monoclinic ZrO₂, native zirconium interstitial, charge -1, spin 1/2, about C1 symmetry, nucleus: Zr with 7 O at 2.10 to 2.36 Å and 1 Zr at 2.63 Å, 5.11 Å from the atom with the most spin | DD-PBE0 on HSE06 geometries (remark: hardly checked against measurements for such a metal; the orbital term is left out, and may be large; the isotropic part lacks core polarization) | ⁹¹Zr anisotropic hyperfine coupling constant b (A∥ = a + 2b): -5.99 MHz